DFT results

Formula  Symmetry  Case  Functional  Smallest ħω of the three localized Cl modes in a rigid host lattice [meV]  Cl vibrational energy ħω (middle of three modes, frozen host lattice) [meV]  Highest of the three localised-mode energies of chlorine (frozen host) [meV]
Ti₂CN  I4₁/amd, no. 141  one Cl atom captured by the N monovacancy, Cl surrounded by 6 Ti, 8 C and 4 N  r2SCAN  43  43  45